First-principles data

| Formula | Theory | Nearest-neighbor distance from adsorbate Pt to surface Pt [Å] | max. Pt-C bond length (adsorbate) [Å] | Longest C-C bond length in the adsorbate [Å] |
|---|---|---|---|---|
| PtCp adsorbed on Pt(111) | rev-vdW-DF2 | 2.58 | 2.26 | 1.44 |